| compound | space group | system | method | result |
|---|---|---|---|---|
| TlP6Cl | Cm, no. 8 | - | r2SCAN+rVV10 | average volume per atom 23.4 Å3/atom |
| TlCuTe | P4/nmm | - | HSE06 hybrid DFT | theoretical energy band gap 0.27 eV |
| CaLiF3 | Pnma, no. 62 | - | r2SCAN meta-GGA | enthalpy of formation -3.78 eV per atom |
| Mn3Tl2Se4 | Ibam, no. 72 | - | r2SCAN meta-GGA | magnetic moment per atom 0.00 μB per atom |
| KVMoCl6 | P1 | - | r2SCAN+U+rVV10 | maximum local magnetic moment 2.41 Bohr magnetons; μ_0M 0.00 T; FM stabilisation energy against the most favourable competing order -356.1 meV per magnetic atom |
| Cr3CaO4 | Pm-3n, no. 223 | - | r2SCAN+U | ρ 4.73 g/cm^3 |
| CoMoO(PO4) | C2/c | - | r2SCAN meta-GGA | ρ 4.73 g/cm^3; signed distance to the hull of all other phases (positive above) 76 meV/atom; cohesion energy 5.40 eV per atom |
| LuVGe | I4/mmm | - | DFT (PBE) | enthalpy of formation -0.51 eV per atom |
| KPS3 | Immm, no. 71 | - | HSE06 hybrid DFT | theoretical energy band gap 2.72 eV |
| Cu3MnRbAs2 | Pnma, no. 62 | - | r2SCAN+rVV10 | enthalpy of formation -0.25 eV per atom |
| matlockite-type BaBrF | P4/nmm | - | r2SCAN meta-GGA | enthalpy of formation -3.45 eV per atom |
| Cr8Fe3S16 | P-4m2, no. 115 | element: Fe | r2SCAN+U+V | average Hubbard interaction ⟨U⟩ by the linear-response (LR) method at the r2SCAN level 5.67 eV; r2SCAN linear-response inter-site V averaged over the ligands 0.61 eV |